With optB88-vdW//r²SCAN+rVV10, we obtain for tetrakis(dimethylamido)hafnium adsorbed on methylated amorphous SiO2 (a model of SiOCH), with 2.8 Si-CH3 and 1.4 OH per nm² (1.45 nm² cell) (remark: not checked against measurements; one patch of a glass that a learned potential made; the slab may have a lower form) a molecular adsorption energy (negative if bound) of -1.37 eV.